Computed values

compound & symmetry & system & experiment & method & remark & highest zone-center phonon [cm⁻¹] \\
\hline
Ti$_{2}$ZnN & #166 & - & - & PET-OMat-S (machine-learned potential) & without LO-TO splitting & 608 \\
rhombohedral graphite (carbon) & #166 & +1% uniaxial deformation along [11-20] & unstrained C (diamond, Fd-3m): highest zone-centre phonon = 1332 cm⁻¹ (single crystal, Raman) & rVV10 & without LO-TO splitting & 1526 \\
SrOsIrSe$_{6}$ & #149 & - & - & r²SCAN & doubtful: it relaxed to a cell whose proportions differ from the given one's by over 8%; without LO-TO splitting & 228 \\
HfZrTi$_{2}$N$_{4}$ & #139 & - & - & PET-OMAD-S (machine-learned potential) & without LO-TO splitting & 635 \\
LaScO$_{2}$Te & #107 & - & - & PET-OMat-S (machine-learned potential) & without LO-TO splitting & 457 \\
CoPt3 & Pm-3m & - & - & SevenNet-0 (machine-learned potential) & without LO-TO splitting & 111 \\
Zr$_{2}$SiGeO$_{8}$ & #119 & - & - & SevenNet-0 (machine-learned potential) & without LO-TO splitting & 924 \\
ScZnGa$_{2}$ & #166 & - & - & PET-MAD-S 1.6 (machine-learned potential) & without LO-TO splitting & 238 \\
LiLa$_{2}$AuO$_{2}$Te$_{2}$ & #115 & - & - & r2SCAN+D4 & without LO-TO splitting & 411 \\
MoGeO$_{2}$ & #166 & -3% uniaxial deformation along [11-20] & - & GGA-PBEsol & without LO-TO splitting & 591 \\
VAs2 & P6422 & - & - & HSE06 & without LO-TO splitting & 218 \\
stannite Cu$_{2}$ZnSiTe$_{4}$ & - & (100) plane strained biaxially by +2.4% & - & BEEF-vdW & without LO-TO splitting & 324 \\
Ti$_{6}$Al$_{3}$C$_{2}$N & #8 & (010) plane strained biaxially by -2.4% & - & MACE-MPA-0 (machine-learned potential) & without LO-TO splitting & 672 \\
EuMoCoP$_{2}$ & #119 & - & - & GGA-PBEsol & without LO-TO splitting & 440 \\
RbAsH$_{2}$ & #44 & - & - & GGA-PBEsol & without LO-TO splitting & 2047 \\
CsK2InCl6 & R3 & - & - & LDA & without LO-TO splitting & 270 \\
Ag$_{2}$Cu & #139 & - & - & HSE12s & without LO-TO splitting & 165 \\
BaCuAgSnGe & #44 & - & - & PET-OMAD-S (machine-learned potential) & without LO-TO splitting & 191 \\
Na$_{2}$Pt$_{3}$Te$_{4}$ & #69 & - & - & GGA-PBEsol & without LO-TO splitting & 211 \\
AuInSTe & #9 & - & - & r²SCAN & without LO-TO splitting & 360 \\
KAgTl2O2 & Cm & on the lattice of KNaTl2O2 & - & GGA-PBEsol & without LO-TO splitting & 342 \\
MoSi2-type Au$_{2}$Al & #139 & - & - & GGA-PBEsol & without LO-TO splitting & 198 \\
MAX-phase Mo$_{2}$GaC & - & -1% uniaxial deformation along [1-100] & - & GGA-PBEsol & without LO-TO splitting & 646 \\
Nb$_{3}$As & #223 & - & - & r²SCAN & doubtful; without LO-TO splitting & 266 \\